Simulation summary

Calculations on the (100) surface of SrScIn [P4/nmm] (4.9 Å film) with r2SCAN yield an average nearest-neighbor distance of 2.991 Å, a vertical distance between the film's topmost and bottommost nuclei of 2.815 Å and a closest atom–atom distance of 2.859 Å.